Calculated properties

When As₂In₇P₅ in C2, monoclinic (C2 order with 43% unlike pairs) is calculated with PBEsol, the energy relative to the C2 order with 48% unlike pairs is -0.148 meV/atom.